First-principles data

Within DFT-PBEsol, HfZrMoSi2 (Cmmm) is found to have a bulk modulus of 180 GPa. Within DFT-r2SCAN, Li5CaZn5Sn (Cm) is found to have a bulk modulus of 34 GPa. Within DFT-PBEsol, Pb5HgTe6 (C2/m) is found to have a bulk modulus of 45 GPa. Within PET-OMat-S+D3(BJ) (machine-learned potential), Sr2SeBr2 (R-3m) is found to have a bulk modulus of 21 GPa. Within MEAM (force field), V2Pt (Fmmm) is found to have a bulk modulus of 195 GPa. ordered KI0.75Cl0.25 (Pm-3m) was studied in DFT-PBEsol, where its bulk modulus equals 13 GPa. MgPtCuIn (F-43m) was studied in DFT-PBEsol, where its bulk modulus equals 123 GPa. Sr2GaSbP (P21/m) was studied in DFT-PBEsol, where its bulk modulus equals 26 GPa. ScBi2AlO6 (P21/c) was studied in DFT-PBEsol, where its bulk modulus equals 177 GPa. Within MACE-MPA-0 (machine-learned potential), Mg4Rh8Al3Si (Pm-3m) is found to have a bulk modulus of 162 GPa. Al4Ti3C6 (R-3m) was studied in DFT-HSE06, where its bulk modulus equals 215 GPa. Within DFT-r2SCAN, ZrPtNi3Pd (R3m) is found to have a bulk modulus of 212 GPa.